* TlCuZrTeS₂ (Cmcm, no. 63): r²SCAN+rVV10 plasma frequency 0.82 eV, rms Fermi velocity 2.89 ×10⁵ m/s, resistivity times mean free path 225 ×10⁻¹⁶ Ω m², lowest plasma frequency 0.28 eV, highest plasma frequency 1.05 eV, resistivity times mean free path along best axis 155 ×10⁻¹⁶ Ω m²
* BaRhAsO₆ (P312, no. 149): DFT (r2SCAN) quadrupole coupling size (O) 5.17 MHz, highest NQR line (O) 1.37 MHz
* La₂AcGaN₄ (Cmcm, no. 63): r²SCAN shifted to the HSE06 gap theoretical onset above band gap 0.58 eV, onset of direct absorption at 10 per μm 3.17 eV, direct absorption at 589 nm 2.4 per μm, efficiency of an ideal solar cell 0.5 μm thick by direct absorption 16.1 %
* Sr₅YS₆ (C2/m, no. 12): r²SCAN+rVV10 reflectance (450 nm) 12 %, reflectance (550 nm) 9 %, reflectance (633 nm) 7 %, reflectance (650 nm) 6 %
* Fe₆CoNi (R3̄m, no. 166): r²SCAN + spin-orbit coupling orbital moments (spins along c, Co) 0.066 μB, orbital moments (spins along c, Ni) 0.066 μB, orbital moments (spins along a, Co) 0.067 μB, orbital moments (spins along a, Ni) 0.066 μB
* LiZnPSe₄ (I4̄, no. 82): r²SCAN+rVV10 bulk modulus 30 GPa
* Pd₄Cu₄Au (I4/mmm, no. 139): DFT (r2SCAN) (remark: metallic, and in good metals electrons carry most of the heat) bulk over shear modulus 3.36, longitudinal sound speed 4.51 km/s, transverse sound speed 2.08 km/s, mean sound speed 2.35 km/s, Debye temperature 291 K, minimum lattice thermal conductivity 0.84 W/(m K)
* BaIn₂As₂ (P6₃/mmc, no. 194): r²SCAN+rVV10 sunlight absorbed by an opaque piece 62 %, daylight through a 10 nm film 33 %, width of hyperbolic range 0.00 eV, mean interband ε2 from 800 to 2500 nm 1.6
* YNbON₂ (Pmc2₁, no. 26): DFT (r2SCAN) energy of formation -2.10 eV/atom
* Ti4Ta2Si3C3 (C2/c): DFT (r2SCAN) reflectance (450 nm) 45 %, reflectance (550 nm) 46 %, reflectance (633 nm) 48 %, reflectance (650 nm) 48 %
* Li₄AgI₅ (P3m1, no. 156): r²SCAN+rVV10 volume 32.6 Å³/atom
* IrPSe (Pca2₁, no. 29): DFT (r2SCAN) elastic constant (C11) 406 GPa, elastic constant (C12) 75.3 GPa, elastic constant (C13) 75.6 GPa, elastic constant (C22) 375 GPa, elastic constant (C23) 73.8 GPa, elastic constant (C33) 414 GPa